Calculated properties

compound & symmetry & theory & remark & energy of mixing from FePt2Ni and FePt2Mn in the Cmmm structure [meV/atom] & Poisson's ratio (Hill average) & longitudinal speed of sound in a polycrystal [km/s] & transverse speed of sound in a polycrystal [km/s] & elastic Debye temperature [K] \\
\hline
Fe$_3$MnNi$_2$Pt$_6$ & C2/m, monoclinic & r²SCAN & not the ground state & -20.14 & 0.313 & 4.706 & 2.454 & 340.6 \\
Fe3Pt6Mn2Ni & C2/m & PBEsol & not the ground state & -25.97 & 0.308 & 4.694 & 2.471 & 345.0 \\